Within r2SCAN, interstitial hydrogen in LaPt₄B₄ in P4₂/n is found to have an E_b of one added H atom of -0.93 eV, a ΔV on adding one H atom of 2.9 Å³ and a net spin moment change of the simulation cell after inserting one hydrogen atom of 0.00 μ_B.

Interstitial hydrogen in LuCuGa₃ in Cmcm was studied in r2SCAN, where its E_b of one added H atom equals -0.65 eV, its ΔV on adding one H atom equals 3.6 Å³ and its net spin moment change of the simulation cell after inserting one hydrogen atom equals 0.00 μ_B.

Interstitial hydrogen in CaTbAl₄ in F-43m was studied in r2SCAN (remark: 4f moments left out), where its E_b of one added H atom equals -0.07 eV, its ΔV on adding one H atom equals 2.8 Å³ and its net spin moment change of the simulation cell after inserting one hydrogen atom equals 0.00 μ_B.

Interstitial hydrogen in HfV₂Ga₄ in I4/mmm was studied in r2SCAN, where its E_b of one added H atom equals -0.54 eV, its ΔV on adding one H atom equals 2.6 Å³ and its net spin moment change of the simulation cell after inserting one hydrogen atom equals 0.00 μ_B.

Within r2SCAN, interstitial hydrogen in BaSrAl₆ in Pmm2 is found to have an E_b of one added H atom of 0.52 eV, a ΔV on adding one H atom of -0.9 Å³ and a net spin moment change of the simulation cell after inserting one hydrogen atom of 0.00 μ_B.

Within BEEF-vdW, interstitial hydrogen in PaAl₄ in Imma is found to have an E_b of one added H atom of -0.07 eV, a ΔV on adding one H atom of 1.7 Å³ and a net spin moment change of the simulation cell after inserting one hydrogen atom of 0.00 μ_B.

Interstitial hydrogen in Sc₂MgZrAs₄ in I4/mmm was studied in r2SCAN, where its E_b of one added H atom equals -1.13 eV, its ΔV on adding one H atom equals 2.4 Å³ and its net spin moment change of the simulation cell after inserting one hydrogen atom equals 0.00 μ_B.

Interstitial hydrogen in Ca₂YPt in Pnma was studied in PBE, where its E_b of one added H atom equals 0.80 eV, its ΔV on adding one H atom equals -6.2 Å³ and its net spin moment change of the simulation cell after inserting one hydrogen atom equals 0.00 μ_B.

Within r2SCAN, interstitial hydrogen in TiMo₂B₄ in Immm is found to have an E_b of one added H atom of -1.34 eV, a ΔV on adding one H atom of 2.7 Å³ and a net spin moment change of the simulation cell after inserting one hydrogen atom of 0.00 μ_B.

Within r2SCAN, interstitial hydrogen in NpAl₄ in Imma is found to have an E_b of one added H atom of -0.14 eV, a ΔV on adding one H atom of 3.3 Å³ and a net spin moment change of the simulation cell after inserting one hydrogen atom of 8.04 μ_B.

Within r2SCAN, interstitial hydrogen in SmPdTl in P-62m (remark: 4f moments left out) is found to have an E_b of one added H atom of 0.39 eV, a ΔV on adding one H atom of 3.8 Å³ and a net spin moment change of the simulation cell after inserting one hydrogen atom of 0.00 μ_B.

Interstitial hydrogen in SmNi₂Si₂ in I4/mmm was studied in PBEsol (remark: 4f moments left out), where its E_b of one added H atom equals -0.06 eV, its ΔV on adding one H atom equals 2.0 Å³ and its net spin moment change of the simulation cell after inserting one hydrogen atom equals 0.00 μ_B.